First-principles data

1. a free-standing (100) film of 6 cation layers cut from monoclinic (P21/c) ZrO2, with 1 NH3 taken up on each face per 28 Å² cell: r2SCAN+rVV10 (remark: the same calculation in HSE06 missed its lab check; sensitive to the arrangement of H; the k-mesh can miss a band edge) average bulk-referenced IP of the two surfaces 5.83 eV
2. a free-standing (112) film of 3 cation layers cut from tetragonal (P42/nmc) HfO2, indexed on a 3.6 × 3.6 × 5.2 Å cell, bare, held to its symmetry: one-shot HSE06 on r2SCAN+rVV10 orbitals and geometries (remark: this method missed its lab check; keeps its phase only while its symmetry is held; the k-mesh can miss a band edge) average bulk-referenced IP of the two surfaces 7.33 eV
3. freestanding (100)-oriented antipolar Pbca Hf$_{0.5}$Zr$_{0.5}$O$_{2}$ thin film with a thickness of 6 cation layers, layered order with alternate Hf and Zr planes, 10.0 × 5.2 × 5.1 Å reference cell for indices, 1×2 in-plane repeat, no surface passivation: r2SCAN+rVV10 (remark: not checked against measurements; the k-mesh can miss a band edge) ionisation potential averaged over the two faces 7.40 eV, electron affinity averaged over both surfaces 3.26 eV, theoretical E$_{gap}$ (counting any surface states) 4.15 eV